Computed values

Within r2SCAN, MnGe$_3$SSe$_3$ [R3m] is found to have a m$_h$* (harmonic average over directions) of 0.068 mₑ and a largest single-site spin moment (m$_{max}$) of 4.388 μB.
hcp La [P6$_3$/mmc] (+2% biaxial strain in the (0001) plane) was studied in revPBE+SOC, where its calculated band gap E$_g$ equals 0.00 eV. Measurements on unstrained La (fcc, Fm-3m) find a band gap of 0 eV (a metal, no gap).
Within PBEsol, VSi [Fm$\bar{3}$m] is found to have a DOS near E$_F$ (about ±0.2 eV) of 0.962 states/eV per atom, a Fermi velocity averaged over the Fermi surface of 3.623 10⁵ m/s, an elastic constant C$_{11}$ of 340.6 GPa, an elastic constant C$_{12}$ of 55.75 GPa and an elastic constant C$_{44}$ of -5.95 GPa.
Within WC, KLiTaNbO$_6$ [C2] (on the lattice of LiAgTaNbO6) (remark: doubtful) is found to have an electron effective mass of 3.76 mₑ.
Pb$_5$STe$_4$ [I4/mmm] was studied in PBE, where its Debye temperature from elastic constants equals 177.6 K.
NbWSe$_4$ [P$\bar{6}$m2] (+1.2% biaxial strain in the (0001) plane) was studied in PBE+D3(BJ), where its DOS near E$_F$ (about ±0.2 eV) equals 0.469 states/eV per atom, its energy difference ΔE with respect to the unstrained lattice equals 3.548 meV per atom and its ⟨σ$_∥$⟩ (tension positive) equals 2.458 GPa.
Within PBE, SnSi2O6 [C222] (at 10 GPa) is found to have a V/N of 13.9 Å^3/atom.
NiMn [P4/mmm] was studied in LDA (remark: doubtful), where its DOS near E$_F$ (about ±0.4 eV) equals 1.046 states/eV per atom.